Calculated properties

Crystal; Space group; Method; Result; experiment
B2 silver chloride; -; DFT-r2SCAN; εs 26.8; AgCl (Fm-3m): static permittivity 11.2 (293 K, at 10 kHz)
CsLaSe6; P4/nbm; DFT-r2SCAN; "density 4.96 g/cm^3; signed distance to the hull of all other phases (positive above) 84 meV per atom; cohesive energy (E_coh) 3.48 eV per atom"; -
Pt2SbTe2; R3m; r2SCAN+rVV10; volume per atom 24.1 Å³/atom; -
rubidium tetrachloromanganate(II); I4/mmm; r2SCAN+rVV10; E_f -2.08 eV per atom; -
LaCa₂H₇; P3m1; DFT-r2SCAN; net spin moment 0.00 μB/atom; -
antiperovskite Lu3InN; Pm-3m; phonons alone in PBEsol, at 300 K; electron λ_mfp(300 K) 10.6 nm; -
GaTeBr; Pnnm; r2SCAN+rVV10; "electron DOS mass 1.22 m0; smallest principal value of the conduction-band effective mass tensor 0.22 m0; effective electron mass mn* in the direction of largest mass 2.36 m0; energy separation to the next conduction band at the CBM 0.20 eV; valence-band DOS effective mass 0.96 m0; smallest principal effective mass of holes 0.41 m0"; -
NaCsH₂S₂; I4/m; DFT-r2SCAN; volume per atom 23.4 Å³/atom; -
SnPtS; R3; r2SCAN+rVV10, averaged at 300 K; ⟨mh*⟩ 0.46 m0; -
ZnIr₂Li; Fm-3m; DFT-r2SCAN; volume per atom 12.8 Å³/atom; -
Bi₂KO₂Cl₃; Cmcm; DFT-r2SCAN; εs 51.5; -
K₃RbS₆; Cm; r2SCAN+rVV10; "density 2.43 g/cm^3; signed distance to the hull of all other phases (positive above) -2 meV per atom; cohesive energy (E_coh) 3.18 eV per atom"; -